First-principles data

Formula; Symmetry; Case; experimental value; Method; Remark; Result
Ba₂SrSn₃O₉; P4/mmm; ε_biax = +1.5% in the (001) plane; -; PBEsol; -; "energy relative to the unstrained structure 5.649 meV per atom; avg. in-plane stress (+ = tension) 4.523 GPa"
Ge₃SiO₈; P2/m; ε_biax = +2% in the (100) plane; -; HSE06@PBE; -; theoretical lowest direct band-gap energy E_dir 3.872 eV
Au₃Cu₅Sn₈; Pm; -; -; PBEsol; -; density of states within about 0.4 eV of the Fermi energy 0.325 states/eV per atom
YGaO₃; R32; -; -; LDA; doubtful; harmonic average of the effective mass of holes over crystal directions 1.966 m_0
rock-salt CrN; Fm3̄m; -; -; PBE; not the ground state; magnetic moment 1.2 μB per atom
HfTiMo2; P2/m; at 4.5 GPa; -; r2SCAN; -; density of states within about 0.2 eV of the Fermi energy 1.009 states/eV per atom
KSrAu₂Al₂; Cm; -; -; PBE; -; density of states within about 0.2 eV of the Fermi energy 0.396 states/eV per atom
WReS₄; -; two-dimensional structure; -; rSCAN; -; theoretical band gap E_g 0.0 eV
HfTaNb₂N₄; R3̄m; -; -; LAK; doubtful: it includes the strain energy of another functional's geometry; formation enthalpy -1.2 eV per atom
SiC; P6̄m2; -; SiC (α (6H), P63mc): density 3.2 g/cm³; PBEsol; -; "ρ_calc 3.701 g cm⁻³; average nearest-neighbor distance ⟨d_NN⟩ 2.084 Å; lattice parameter along the a axis 2.844 Å; lattice parameter c 2.568 Å; smallest separation between any silicon atom and another atom 2.084 Å"
Cu₂CdSnO₄; P4mm; -; -; LDA+U; doubtful; magnetic moment 0.0 μB per atom
NiZnO₂; Cm; -; -; PET-OMat-S (machine-learned potential); not the ground state; "isotropic shear modulus μ (Hill approximation) 21.83 GPa; aggregate Young's modulus Y (VRH) 61.90 GPa; frequency of the highest optical mode at Γ in the computed cell 502.8 cm⁻¹; Poisson's ratio (Voigt–Reuss–Hill average) 0.418; polycrystalline longitudinal sound velocity 5.410 km s⁻¹; polycrystalline transverse sound velocity 2.032 km s⁻¹"